r2SCAN+rVV10 on rescaled r2SCAN geometries gives I trapped at a vacancy in Pt (Fm-3m) (vacancies in equilibrium, under 1 bar each of HI and H2, if no compound forms) (remark: not checked against measurements; run without spin, though r2SCAN would give the crystal moments) a log₁₀ solubility of I (I/host atomic ratio) at 100 °C of -37.5, a log₁₀ solubility of I (I/host atomic ratio) at 400 °C of -22.7 and a log₁₀ solubility of I (I/host atomic ratio) at 800 °C of -15.8.